{"compound": "InGaZnO4 with an amorphous structure", "system": "In atom (bonded to 6 O; 2.42 Å from the defect) at interstitial H (charge +1; as a hydroxyl; nearest metals Zn at 2.2 Å, Ga at 2.3 Å, In at 2.4 Å, In at 2.6 Å and Zn at 2.7 Å)", "method": "HSE06 on r²SCAN geometries", "remark": "such values missed their lab check, which had only other elements; a learned potential made the glass", "QCC C_Q for In-115 [MHz]": 161}